DFT results

chalcopyrite cadmium silicon arsenide by Meep, on r²SCAN+rVV10 with the gap of HSE06 -> polarization extinction ratio (PER) of the wire grid at 365 nm 35.6 dB, wire-grid transmission for the passed polarisation at 365 nm 61 %
tetragonal Mg5Ag2Sb4 (space group I-4) by Meep, on r²SCAN with the gap of HSE06 -> polarization extinction ratio (PER) of the wire grid at 365 nm 55.0 dB, wire-grid transmission for the passed polarisation at 365 nm 56 %
trigonal Ni3Pt3Rh4Ir2O18 (space group P3) by Meep, on r²SCAN+U with the gap of HSE06 -> polarization extinction ratio (PER) of the wire grid at 365 nm 27.6 dB, wire-grid transmission for the passed polarisation at 365 nm 66 %
cubic NbNi2Zn (space group Fm-3m) by Meep, on r²SCAN -> polarization extinction ratio (PER) of the wire grid at 365 nm 42.7 dB
rhombohedral Zr4Ni4GaGe2As (space group R3m) by Meep, on r²SCAN with the gap of HSE06 -> polarization extinction ratio (PER) of the wire grid at 365 nm 50.1 dB, wire-grid transmission for the passed polarisation at 365 nm 60 %
orthorhombic YAlGe (space group Cmcm) by Meep, on r²SCAN -> polarization extinction ratio (PER) of the wire grid at 365 nm 35.9 dB, wire-grid transmission for the passed polarisation at 365 nm 66 %
tetragonal Ta2W3GeSi9 (space group I4mm) by Meep, on r²SCAN+rVV10 -> polarization extinction ratio (PER) of the wire grid at 365 nm 63.4 dB, wire-grid transmission for the passed polarisation at 365 nm 58 %
Mg36Bi12N11 (space group P4/mmm), gap: HSE06, wavelength: 365, period: 100, width: 30, height: 150 by Meep, on r²SCAN -> polarization extinction ratio (PER) of the wire grid at 365 nm 48.9 dB, wire-grid transmission for the passed polarisation at 365 nm 60 %